Computed values

r2SCAN meta-GGA predicts that CeGeOSe$_2$ in P2$_1$/m, no. 11 has a ħω_p of 2.14 eV, a √⟨v_F²⟩ of 2.12 ×10⁵ m/s, a ρλ of 33.0 ×10⁻¹⁶ Ω m², a plasma frequency along the direction where it is lowest of 0.99 eV, a max. plasma freq. of 2.61 eV and a ρ × λ (best axis) of 25.7 ×10⁻¹⁶ Ω m².
r2SCAN meta-GGA predicts that Cu$_3$Au$_8$In$_2$ intermetallic in Cmmm, no. 65 has a ħω_p of 6.32 eV, a √⟨v_F²⟩ of 9.80 ×10⁵ m/s, a ρλ of 13.0 ×10⁻¹⁶ Ω m², a plasma frequency along the direction where it is lowest of 6.12 eV, a max. plasma freq. of 6.65 eV and a ρ × λ (best axis) of 11.8 ×10⁻¹⁶ Ω m².
r2SCAN meta-GGA gives TiRhPdGe in I-4m2 a ħω_p of 2.96 eV, a √⟨v_F²⟩ of 2.71 ×10⁵ m/s, a ρλ of 17.4 ×10⁻¹⁶ Ω m², a plasma frequency along the direction where it is lowest of 2.95 eV, a max. plasma freq. of 2.99 eV and a ρ × λ (best axis) of 16.0 ×10⁻¹⁶ Ω m².
r2SCAN meta-GGA gives La$_2$Zn$_3$Al$_5$ intermetallic in Ibam, no. 72 a ħω_p of 3.59 eV, a √⟨v_F²⟩ of 6.06 ×10⁵ m/s, a ρλ of 26.7 ×10⁻¹⁶ Ω m², a plasma frequency along the direction where it is lowest of 2.64 eV, a max. plasma freq. of 4.04 eV and a ρ × λ (best axis) of 22.5 ×10⁻¹⁶ Ω m².
r²SCAN+rVV10 gives the zirconium niobium telluride ZrNbTe$_3$ in C2/m, no. 12 a ħω_p of 1.86 eV, a √⟨v_F²⟩ of 3.55 ×10⁵ m/s, a ρλ of 53.3 ×10⁻¹⁶ Ω m², a plasma frequency along the direction where it is lowest of 0.92 eV, a max. plasma freq. of 2.79 eV and a ρ × λ (best axis) of 24.6 ×10⁻¹⁶ Ω m².
r2SCAN meta-GGA gives Y$_2$MgNi$_2$ intermetallic in Immm, no. 71 a ħω_p of 3.90 eV, a √⟨v_F²⟩ of 4.14 ×10⁵ m/s, a ρλ of 14.2 ×10⁻¹⁶ Ω m², a plasma frequency along the direction where it is lowest of 3.05 eV, a max. plasma freq. of 5.09 eV and a ρ × λ (best axis) of 8.96 ×10⁻¹⁶ Ω m².
r2SCAN meta-GGA predicts that Zr2FeCoIr2Al2 in P-4m2 has a ħω_p of 2.29 eV, a √⟨v_F²⟩ of 4.58 ×10⁵ m/s, a ρλ of 44.2 ×10⁻¹⁶ Ω m², a plasma frequency along the direction where it is lowest of 2.29 eV, a max. plasma freq. of 2.31 eV and a ρ × λ (best axis) of 44.1 ×10⁻¹⁶ Ω m².
r2SCAN meta-GGA predicts that the copper aluminum selenide Cu$_3$Al$_2$Se$_6$ in I$\bar{4}$2d, no. 122 has a ħω_p of 2.18 eV, a √⟨v_F²⟩ of 2.45 ×10⁵ m/s, a ρλ of 28.5 ×10⁻¹⁶ Ω m², a plasma frequency along the direction where it is lowest of 1.78 eV, a max. plasma freq. of 2.36 eV and a ρ × λ (best axis) of 24.8 ×10⁻¹⁶ Ω m².
r2SCAN meta-GGA predicts that VMnGa$_5$ intermetallic in Cmmm, no. 65 has a ħω_p of 2.42 eV, a √⟨v_F²⟩ of 3.75 ×10⁵ m/s, a ρλ of 34.6 ×10⁻¹⁶ Ω m², a plasma frequency along the direction where it is lowest of 2.22 eV, a max. plasma freq. of 2.59 eV and a ρ × λ (best axis) of 32.6 ×10⁻¹⁶ Ω m².
r2SCAN meta-GGA predicts that ScZnIn intermetallic in P6$_3$mc, no. 186 has a ħω_p of 2.38 eV, a √⟨v_F²⟩ of 5.06 ×10⁵ m/s, a ρλ of 44.9 ×10⁻¹⁶ Ω m², a plasma frequency along the direction where it is lowest of 1.65 eV, a max. plasma freq. of 2.67 eV and a ρ × λ (best axis) of 36.1 ×10⁻¹⁶ Ω m².
r2SCAN meta-GGA gives CoNi$_{14}$Pd intermetallic in Amm2, no. 38 a ħω_p of 5.80 eV, a √⟨v_F²⟩ of 3.50 ×10⁵ m/s, a ρλ of 7.60 ×10⁻¹⁶ Ω m², a plasma frequency along the direction where it is lowest of 5.46 eV, a max. plasma freq. of 6.01 eV and a ρ × λ (best axis) of 6.98 ×10⁻¹⁶ Ω m².
r2SCAN meta-GGA gives Hf$_5$Ru$_4$Ag intermetallic in P4/mmm, no. 123 a ħω_p of 3.68 eV, a √⟨v_F²⟩ of 5.33 ×10⁵ m/s, a ρλ of 20.6 ×10⁻¹⁶ Ω m², a plasma frequency along the direction where it is lowest of 2.51 eV, a max. plasma freq. of 4.14 eV and a ρ × λ (best axis) of 16.4 ×10⁻¹⁶ Ω m².
r2SCAN meta-GGA gives V3Zn in Cmmm a ħω_p of 4.67 eV, a √⟨v_F²⟩ of 3.56 ×10⁵ m/s, a ρλ of 8.58 ×10⁻¹⁶ Ω m², a plasma frequency along the direction where it is lowest of 3.34 eV, a max. plasma freq. of 5.38 eV and a ρ × λ (best axis) of 6.41 ×10⁻¹⁶ Ω m².
r2SCAN meta-GGA gives Ni$_2$PdZn$_4$ intermetallic in I4/mmm, no. 139 a ħω_p of 4.63 eV, a √⟨v_F²⟩ of 5.61 ×10⁵ m/s, a ρλ of 14.5 ×10⁻¹⁶ Ω m², a plasma frequency along the direction where it is lowest of 4.16 eV, a max. plasma freq. of 4.85 eV and a ρ × λ (best axis) of 13.2 ×10⁻¹⁶ Ω m².
r2SCAN meta-GGA predicts that Pd$_2$AsSe$_3$ in C2/m, no. 12 has a ħω_p of 3.28 eV, a √⟨v_F²⟩ of 4.66 ×10⁵ m/s, a ρλ of 23.8 ×10⁻¹⁶ Ω m², a plasma frequency along the direction where it is lowest of 2.50 eV, a max. plasma freq. of 3.64 eV and a ρ × λ (best axis) of 20.3 ×10⁻¹⁶ Ω m².
r2SCAN meta-GGA gives TiNbGe$_2$Sb$_2$ in P4mm, no. 99 a ħω_p of 2.88 eV, a √⟨v_F²⟩ of 4.25 ×10⁵ m/s, a ρλ of 26.4 ×10⁻¹⁶ Ω m², a plasma frequency along the direction where it is lowest of 1.50 eV, a max. plasma freq. of 3.37 eV and a ρ × λ (best axis) of 19.7 ×10⁻¹⁶ Ω m².
r2SCAN meta-GGA gives La$_6$PdAg$_5$ intermetallic in Cmmm, no. 65 a ħω_p of 4.28 eV, a √⟨v_F²⟩ of 4.98 ×10⁵ m/s, a ρλ of 13.9 ×10⁻¹⁶ Ω m², a plasma frequency along the direction where it is lowest of 3.97 eV, a max. plasma freq. of 4.59 eV and a ρ × λ (best axis) of 12.0 ×10⁻¹⁶ Ω m².
r2SCAN meta-GGA predicts that Pd$_3$Cu$_2$Au$_8$ intermetallic in P2/m, no. 10 has a ħω_p of 5.19 eV, a √⟨v_F²⟩ of 7.36 ×10⁵ m/s, a ρλ of 14.2 ×10⁻¹⁶ Ω m², a plasma frequency along the direction where it is lowest of 4.82 eV, a max. plasma freq. of 5.57 eV and a ρ × λ (best axis) of 12.9 ×10⁻¹⁶ Ω m².
r2SCAN meta-GGA predicts that PdCu$_6$Zn$_2$ intermetallic in Immm, no. 71 has a ħω_p of 7.15 eV, a √⟨v_F²⟩ of 9.01 ×10⁵ m/s, a ρλ of 9.09 ×10⁻¹⁶ Ω m², a plasma frequency along the direction where it is lowest of 6.88 eV, a max. plasma freq. of 7.36 eV and a ρ × λ (best axis) of 8.81 ×10⁻¹⁶ Ω m².
r2SCAN meta-GGA predicts that lacunar spinel GaV$_4$S$_8$ in F$\bar{4}$3m, no. 216 has a ħω_p of 1.00 eV, a √⟨v_F²⟩ of 1.72 ×10⁵ m/s, a ρλ of 89.8 ×10⁻¹⁶ Ω m² and a degree of transport spin polarisation of -100 %.
r2SCAN meta-GGA gives the dysprosium gold antimonide Dy$_5$Au$_2$Sb in I4/mcm, no. 140 a ħω_p of 2.27 eV, a √⟨v_F²⟩ of 2.57 ×10⁵ m/s, a ρλ of 26.4 ×10⁻¹⁶ Ω m², a plasma frequency along the direction where it is lowest of 2.09 eV, a max. plasma freq. of 2.59 eV and a ρ × λ (best axis) of 21.7 ×10⁻¹⁶ Ω m².
r2SCAN meta-GGA predicts that Sr12Sn4N3 in P4/mmm has a ħω_p of 1.76 eV, a √⟨v_F²⟩ of 2.56 ×10⁵ m/s, a ρλ of 43.2 ×10⁻¹⁶ Ω m², a plasma frequency along the direction where it is lowest of 1.20 eV, a max. plasma freq. of 1.99 eV and a ρ × λ (best axis) of 34.0 ×10⁻¹⁶ Ω m².
r2SCAN meta-GGA gives Zr8C4ON3 in R-3m a ħω_p of 5.16 eV, a √⟨v_F²⟩ of 7.08 ×10⁵ m/s, a ρλ of 13.8 ×10⁻¹⁶ Ω m², a plasma frequency along the direction where it is lowest of 4.60 eV, a max. plasma freq. of 5.42 eV and a ρ × λ (best axis) of 12.5 ×10⁻¹⁶ Ω m².
r2SCAN meta-GGA predicts that the zirconium rhodium platinum boride Zr$_2$Rh$_4$Pt$_2$B in I4/mmm, no. 139 has a ħω_p of 3.24 eV, a √⟨v_F²⟩ of 3.28 ×10⁵ m/s, a ρλ of 17.3 ×10⁻¹⁶ Ω m², a plasma frequency along the direction where it is lowest of 3.19 eV, a max. plasma freq. of 3.27 eV and a ρ × λ (best axis) of 16.5 ×10⁻¹⁶ Ω m².
r2SCAN meta-GGA predicts that Mn$_2$Pt$_4$Zn$_3$ intermetallic in C2/m, no. 12 has a ħω_p of 3.46 eV, a √⟨v_F²⟩ of 4.81 ×10⁵ m/s, a ρλ of 21.1 ×10⁻¹⁶ Ω m², a plasma frequency along the direction where it is lowest of 2.68 eV, a max. plasma freq. of 4.11 eV and a ρ × λ (best axis) of 14.6 ×10⁻¹⁶ Ω m².
r2SCAN meta-GGA gives Y$_3$Mg$_3$PdAg$_2$ intermetallic in P$\bar{6}$2m, no. 189 a ħω_p of 3.70 eV, a √⟨v_F²⟩ of 3.56 ×10⁵ m/s, a ρλ of 14.9 ×10⁻¹⁶ Ω m², a plasma frequency along the direction where it is lowest of 3.00 eV, a max. plasma freq. of 4.79 eV and a ρ × λ (best axis) of 8.59 ×10⁻¹⁶ Ω m².
r2SCAN meta-GGA predicts that Mn4CuZnN2 in Amm2 has a ħω_p of 2.78 eV, a √⟨v_F²⟩ of 3.52 ×10⁵ m/s, a ρλ of 24.9 ×10⁻¹⁶ Ω m², a plasma frequency along the direction where it is lowest of 1.35 eV, a max. plasma freq. of 3.91 eV and a ρ × λ (best axis) of 13.2 ×10⁻¹⁶ Ω m².
r2SCAN meta-GGA gives Sr2RhIr2 in Immm a ħω_p of 4.95 eV, a √⟨v_F²⟩ of 6.86 ×10⁵ m/s, a ρλ of 15.3 ×10⁻¹⁶ Ω m², a plasma frequency along the direction where it is lowest of 1.22 eV, a max. plasma freq. of 6.55 eV and a ρ × λ (best axis) of 9.06 ×10⁻¹⁶ Ω m².
r2SCAN meta-GGA predicts that Ba6RhPt2Au in R3 has a ħω_p of 2.09 eV, a √⟨v_F²⟩ of 3.47 ×10⁵ m/s, a ρλ of 41.9 ×10⁻¹⁶ Ω m², a plasma frequency along the direction where it is lowest of 1.88 eV, a max. plasma freq. of 2.46 eV and a ρ × λ (best axis) of 31.9 ×10⁻¹⁶ Ω m².
r²SCAN+rVV10 gives the cesium cerium silver sulfide Cs$_4$Ce$_3$AgS$_8$ in R$\bar{3}$m, no. 166 a ħω_p of 0.12 eV, a √⟨v_F²⟩ of 0.11 ×10⁵ m/s, a ρλ of 432 ×10⁻¹⁶ Ω m², a plasma frequency along the direction where it is lowest of 0.04 eV, a max. plasma freq. of 0.14 eV and a ρ × λ (best axis) of 304 ×10⁻¹⁶ Ω m².
r2SCAN meta-GGA gives Pt$_2$FeAl intermetallic in Pmmm, no. 47 a ħω_p of 4.60 eV, a √⟨v_F²⟩ of 4.97 ×10⁵ m/s, a ρλ of 13.3 ×10⁻¹⁶ Ω m², a plasma frequency along the direction where it is lowest of 1.93 eV, a max. plasma freq. of 6.07 eV and a ρ × λ (best axis) of 9.19 ×10⁻¹⁶ Ω m².
r2SCAN meta-GGA predicts that Sr$_3$Zn$_3$Ga$_8$ intermetallic in C2/m, no. 12 has a ħω_p of 4.44 eV, a √⟨v_F²⟩ of 6.65 ×10⁵ m/s, a ρλ of 17.9 ×10⁻¹⁶ Ω m², a plasma frequency along the direction where it is lowest of 3.62 eV, a max. plasma freq. of 5.00 eV and a ρ × λ (best axis) of 14.3 ×10⁻¹⁶ Ω m².